crystal; symmetry; functional; As–O nearest-neighbor distance [Å]; Hf–O nearest-neighbor distance [Å]; K–O nearest-neighbor distance [Å]
As2HfK2O8; P-3, no. 147; r²SCAN; 1.66; 2.07; 2.60